2H-MoS2 (P63/mmc), C on S's site next to Cl on S's site, 2H polytype, at the measured lattice, charge +1 by DFT-r2SCAN → Mo Bader charge (mean of 3 atoms, 1.8 Å from defect centre) 1.33 e, S Bader charge (mean of 5 atoms, 3.4 Å from defect centre) -0.63 e, S Bader charge (mean of 6 atoms, 3.7 Å from defect centre) -0.61 e
W(110)-(2×1)-O (θ = 1/2, 3-fold hollow sites), Mo atom (in ClMoO2; bonded to 2 O and Cl, and to 2 W of the surface) of reacted MoO2Cl2 (split into ClMoO2 (on W) and Cl (on W)), adsorption density 0.88 nm⁻² by r2SCAN on r2SCAN+rVV10 geometries (remark: other products may be lower) → ground-state partial charge on Mo from Bader analysis 1.60 e, atoms-in-molecules (AIM) charge on Mo with the core vacancy present and its charge counted 1.22 e, Bader electrons gained by the adsorbate upon core-hole creation (overestimates the charge transfer) 1.18
single interstitial Mo atom in a-ZrO2, q = +2, average of the lowest-energy sites of the cells by DFT-r2SCAN (remark: a learned potential made the glass; charge or spin leaves the guest in some cells) → Bader charge of Mo 1.72 e, total magnetisation 2 μB
Ni2Al3 (P-3m1), Mo migration by the vacancy mechanism, on Ni's site, paired with a vacancy of Ni by DFT-r2SCAN → Bader charge of Mo in the lowest-energy configuration -2.61 e, local magnetic moment on Mo in the most stable configuration 0 μB, relaxation volume in the lowest-energy state 6.9 Å^3, d_min(Mo-Al) in the lowest-energy configuration 2.53 angstrom, d_min(Mo-Ni) in the lowest-energy configuration 2.85 angstrom
clean (111) surface of copper, Mo atom (bonded to 4 N) of intact adsorbed Mo(NtBu)2(NMe2)2, adsorption density 0.67 nm⁻² by r2SCAN on r2SCAN+rVV10 geometries → ground-state partial charge on Mo from Bader analysis 2.06 e, atoms-in-molecules (AIM) charge on Mo with the core vacancy present and its charge counted 1.60 e, Bader electrons gained by the adsorbate upon core-hole creation (overestimates the charge transfer) 1.02
clean (110) surface of molybdenum, surface Mo atom (bonded to 10 Mo, and to 2 O of the adsorbate; 0.1 Å above the adsorbate-free surface's top heavy atom) beside reacted SO2 (split into 2 × O (on Mo) and S (on Mo)), adsorption density 0.89 nm⁻² by r2SCAN on r2SCAN+rVV10 geometries (remark: other products may be lower) → ground-state partial charge on Mo from Bader analysis 0.63 e, atoms-in-molecules (AIM) charge on Mo with the core vacancy present and its charge counted 0.19 e
single interstitial Mo atom in a-Ru50Ti50, optimized from starting points in the largest free-volume pockets, avg. over sites by DFT-r2SCAN (remark: a learned potential made the glass) → Bader partial charge of molybdenum at rest, not at the saddle point -0.22 e
an extra Mo atom in amorphous SrTiO3, charge +3, mean over cells' lowest sites by DFT-r2SCAN (remark: a learned potential made the glass) → Bader charge of Mo 1.96 e, total magnetisation 3 μB
AlN(0001) with 3/4 ML of F (1 ML = one per top-layer Al atom), Mo atom (bonded to 2 O and 2 Cl, and to F of the surface) of intact adsorbed MoO2Cl2, adsorption density 1.00 nm⁻² by r2SCAN on r2SCAN+rVV10 geometries (remark: the slab has an unscreened polarization field; a bond of the surface opens; less sure, as electrons probably drifted into a level that the hole pulls down) → atoms-in-molecules (AIM) charge on Mo with the core vacancy present and its charge counted 2.20 e, Bader electrons gained by the adsorbate upon core-hole creation (overestimates the charge transfer) 0.42
clean (111) surface of platinum, Mo atom (bonded to 6 C) of intact adsorbed Mo(CO)6, adsorption density 0.94 nm⁻² by r2SCAN on r2SCAN+rVV10 geometries (remark: at best metastable, as a reacted form is lower) → ground-state partial charge on Mo from Bader analysis 1.34 e, atoms-in-molecules (AIM) charge on Mo with the core vacancy present and its charge counted 1.00 e, Bader electrons gained by the adsorbate upon core-hole creation (overestimates the charge transfer) 0.97
bare, unpassivated (-111) surface of the monoclinic polymorph of ZrO2, Mo atom (bonded to O and 4 Cl, and to O of the surface) of intact adsorbed MoOCl4, adsorption density 0.75 nm⁻² by r2SCAN on r2SCAN+rVV10 geometries (remark: partly dissociated, with a bond stretched by over 18%) → ground-state partial charge on Mo from Bader analysis 2.50 e
surface-hydroxylated bixbyite-structured Y2O3(111) bearing 3.1 bridge-bonded OH per nm², Mo atom (in ClMoO2; bonded to 2 O and Cl, and to 2 O of the surface) of reacted MoO2Cl2 (split into ClMoO2 (on O and Y) and Cl (on Y)), adsorption density 0.52 nm⁻² by r2SCAN on r2SCAN+rVV10 geometries (remark: other products may be lower) → ground-state partial charge on Mo from Bader analysis 2.60 e
monolayer-H-terminated diamond(111) (one H per top C), Mo atom (in ClMoO2; bonded to 2 O and Cl, and to C of the surface) of the adsorbed product of the step C-H* + MoO2Cl2 → C-MoO2Cl* + HCl, adsorption density 1.14 nm⁻² by r2SCAN on r2SCAN+rVV10 geometries (remark: the product may have lower forms; less sure, as electrons probably drifted into a level that the hole pulls down) → atoms-in-molecules (AIM) charge on Mo with the core vacancy present and its charge counted 1.94 e, Bader electrons gained by the adsorbate upon core-hole creation (overestimates the charge transfer) 0.69